DFT results

AgAuIn₂Se₄ [I4̄] by DFT (LDA) (remark: doubtful: it includes the strain energy of another functional's geometry) -> formation energy from the elements -0.28 eV per atom
CaPbMo₂O₈ [I4̄] by DFT-r2SCAN -> hole conductivity effective mass (directional harmonic mean) 1.799 m0
Mg₂Zn₂CdS₅ [Cm] by DFT-r2SCAN -> static k value 7.7
CaCd₂C₃N₆ [C2/m] by DFT-PBEsol (remark: doubtful: it relaxed to a cell whose proportions differ from the given one's by over 8%) -> hole conductivity effective mass (directional harmonic mean) 1.349 m0, Hill shear modulus 22.00 GPa, E_VRH 60.97 GPa, max. Γ phonon freq. (computed cell) 2060 1/cm, energy of mixing ΔE_mix (reference states: CdCN₂ and CaCN₂, both in space group R3̄m) -0.689 meV per atom, VRH Poisson's ratio 0.386
BeZn₄SeTe₄ [Imm2], +1.5% (100) biaxial strain, out-of-plane dimension fixed by DFT-PBEsol (remark: doubtful) -> mean clamped-ion dielectric constant 8.519, isotropically averaged refractive index n(λ → ∞) 2.919
PtGaF6 [C2/m] by rVV10 -> computed electronic band gap 0.00 eV
In4AlPBi4 [I-4m2] by DFT-PBEsol (remark: doubtful; metallic, and in good metals electrons carry most of the heat; the lattice part leaves out scattering by electrons, so may be too high) -> directionally averaged lattice thermal conductivity κL at 300 K 2.167 W m-1 K-1, κ_lat ⊥ c at 300 K 2.617 W m-1 K-1, average κL at 300 K (isotopically pure) 2.168 W m-1 K-1
ZrSnS₂Te₂ [P3m1], -0.75% uniaxial deformation along [112̄0] by r²SCAN+D3(BJ) -> computed electronic band gap 0.00 eV
SrPbF₆ [Fm3̄m] by DFT-PBEsol -> lowest zone-center optical phonon frequency (negative if imaginary) -26.81 1/cm, mean clamped-ion dielectric constant 2.019, isotropically averaged refractive index n(λ → ∞) 1.421, linear birefringence (e-ray index minus o-ray index) 0.000
SrHgSn [P6₃mc], +2% uniaxial deformation along [0001] by DFT (LDA) -> volume per atom 27.3 Å³/atom
SrAg₂GaSi [C2] by DFT-HSE06 -> computed electronic band gap 0.00 eV
LuGaAl2O6 [R3m] by N12 (remark: doubtful: it includes the strain energy of another functional's geometry) -> formation energy from the elements -2.70 eV per atom
Cs₂AuI [Fm3̄m] by SCAN+rVV10 -> effective mass of electrons 0.38 m0
CaZn₂GaAl [Imm2], at the lattice parameters of LaZn₂GaAl by DFT-PBEsol -> N(E) within ~0.2 eV of EF 0.321 states/eV per atom, direction-averaged ωp 5.982 eV, directionally averaged resistivity–mean free path product 12.93 10⁻¹⁶ Ω m²
CrIr3 [Pm-3m], -0.75% biaxial strain in the (110) plane by DFT-PBEsol -> net magnetization 0.30 Bohr magnetons per atom
V4CuZn [P4/mmm] by DFT-PBEsol -> N(E) within ~0.2 eV of EF 0.826 states/eV per atom